Simulation summary

## Y2GeCl2, 2D sheet
DFT-r2SCAN results
cell length a: 4.081 Å
vertical height h between the lowest and highest atoms: 6.347 Å

## BaMg6Ag2 intermetallic [P4/mmm], indium-on-magnesium substitution (In(Mg)) (site 2 of 3), with 4.17% indium
DFT-r2SCAN results
remark: doubtful: the k-mesh, or the interpolation on it, may be too coarse
cell length a: 4.591 Å
lattice constant c: 10.61 Å